Calculated properties

r²SCAN predicts that a (11-20) slab of In2GaP2Sb [P3m1, No. 156] (4.3 Å slab) has an electron affinity of 3.64 eV.
PBE gives a (11-20) slab of Ga5P2As2Sb [R3m, No. 160] (6.1 Å slab) an electron affinity of 4.69 eV.